Formula; Case; Functional; Remark; Result
Si0.5Ge0.5(100) in which the dimer Si carries OH and the dimer Ge carries H, alternating sides along the row; band of the Ge-H stretch of GeH bonded to three Si (one mode per cell) at the reacting site after the step O-H* + SiMe3(NMe2) → O-SiMe3* + HNMe2, simulation cell of 1.2 nm²; PBEsol; "not checked against measurements; one random arrangement of the alloy; the product may have lower forms"; IR band intensity per simulation cell (electric field along the surface normal) 15 km/mol
Si(100)-(2×1) with 0.5 ML OH and 0.5 ML H (one of each on every dimer, OH all on one side of the row); band of the bend of OH bonded to Si (one mode per cell) at the reacting site after the step O-H* + MoO2Cl2 → O-MoO2Cl* + HCl, simulation cell of 1.2 nm²; PBEsol; "not checked against measurements; the product may have lower forms; rough, from few k-points"; infrared intensity per cell, sum of the two in-plane polarizations 710 km/mol
OH-terminated amorphous InGaZnO4 (6.9 OH nm⁻²); "band of the C-C stretch of CH3 bonded to C (mixed with the rock of CH3 bonded to C; skeletal bend at C bonded to three C and N; the highest in wavenumber of 4 such; 2 modes per cell) at the reacting site before the step O-SiH2(NHtBu)* + H2O → O-SiH2(OH)* + tBuNH2 (earlier: SiH2(NHtBu)2 binds at O-H and loses NHtBu as tBuNH2), simulation cell of 1.2 nm²"; r2SCAN+rVV10; "not checked against measurements; one small patch, and a learned potential made the glass"; IR band intensity per simulation cell (electric field along the surface normal) 22 km/mol
OH-terminated amorphous Al2O3 (7.2 OH nm⁻²); band of the O-H stretch of weakly hydrogen-bonded OH bonded to Al (one mode per cell) at the reacting site after the step O-H* + HfCl4 → O-HfCl3* + HCl, simulation cell of 1.1 nm²; rev-vdW-DF2; "not checked against measurements; one small patch, and a learned potential made the glass; other bonds also changed, which the equation doesn't show; the product may have lower forms"; IR band intensity per simulation cell (electric field along the surface normal) 0.6 km/mol
hydroxylated monoclinic HfO2(-111) slab carrying 2.3 bridging and 2.3 terminal OH groups per square nanometer; "band of the bend of OH bonded to two Hf (the highest in wavenumber of 4 such; one mode per cell) at the reacting site after the step O-H* + Si(nPr)Cl3 → O-Si(nPr)Cl2* + HCl, simulation cell of 1.3 nm²"; PBEsol; "not checked against measurements; the product may have lower forms"; IR band intensity per simulation cell (electric field along the surface normal) 1.1 km/mol
otherwise H-covered Ge(001)-2×1; "band of the symmetric stretch of H bonded to B and Ge (mixed with the antisymmetric stretch of H bonded to B and Ge; one mode per cell) at the reacting site after the step B2H6(g) → BH3* + BH3(g) (at the two atoms of one dimer (bare Ge and bare Ge)), 2.6 nm² cell"; PBEsol; "not checked against measurements; the product may have lower forms"; IR band intensity per simulation cell (electric field along the surface normal) 15 km/mol
β-Si3N4(0001) surface terminated with 6.0 NH2 and 6.0 NH per nm²; "band of the free N-H stretch of hydrogen-bonded NH2 bonded to Si (the lower in wavenumber of 2 such; one mode per cell) at the reacting site before the step N-H* + N-Hf(NH2)3* → (N)2Hf(NH2)2* + NH3 (earlier: HfCl4 binds at N-H and loses Cl as HCl, then NH3 replaces the grafted group's Cl with NH2, releasing HCl (three times)), simulation cell of 1.5 nm²"; PBEsol; "not checked against measurements; rough, from few k-points"; infrared intensity per cell, sum of the two in-plane polarizations 27 km/mol
clean Rh(111); band of the O-C stretch of CH3 bonded to O (one mode per cell) at the reacting site before the step OMe* + H* → MeOH (earlier: MeOH dissociates at a bond to H), simulation cell of 1.0 nm²; rev-vdW-DF2; not checked against measurements; IR band intensity per simulation cell (electric field along the surface normal) 52 km/mol
clean Co(0001); band of the symmetric Mo-F stretch of F bonded to Co and Mo (one mode per cell) at the reacting site after the step MoF6 → MoF5* + F*, simulation cell of 0.8 nm²; r2SCAN+rVV10; "not checked against measurements; the product may have lower forms"; IR band intensity per simulation cell (electric field along the surface normal) 28 km/mol
clean Ir(111); "band of the skeletal bend at C bonded to three C and Pt (mixed with the rock of CH2 bonded to C and Ir; the 3rd highest in wavenumber of 3 such; one mode per cell) at the reacting site after the step Pt(MeCp)Me3 → C9H15Pt* + H* (Pt(MeCp)Me3 dissociates at a C-H bond of the ring's methyl), simulation cell of 1.0 nm²"; rev-vdW-DF2; "not checked against measurements; the product may have lower forms"; IR band intensity per simulation cell (electric field along the surface normal) 0.0 km/mol
hydroxylated (101) face of α-cristobalite SiO2 with 4.9 OH nm⁻² present as single silanols; "band of the Si-O stretch of OH bonded to Si (mixed with the motion of the slab's own bonds; one mode per cell) at the reacting site before the step O-HfCl3* + H → O-HfCl2* + HCl (earlier: HfCl4 binds at O-H and loses Cl as HCl), simulation cell of 1.6 nm²"; PBEsol; not checked against measurements; IR band intensity per simulation cell (electric field along the surface normal) 17 km/mol
TiN(111) with a full layer of O on the sites of the next N layer and H on one O in three; "band of the rock of CH3 bonded to Si (mixed with the antisymmetric Si-C stretch of CH3 bonded to Si; the 2nd highest in wavenumber of 3 such; 2 modes per cell) at the reacting site after the step O-H* + SiMe3(NMe2) → O-SiMe3* + HNMe2, simulation cell of 0.9 nm²"; r2SCAN+rVV10; "not checked against measurements; an idealized termination; the product may have lower forms"; IR band intensity per simulation cell (electric field along the surface normal) 0.0 km/mol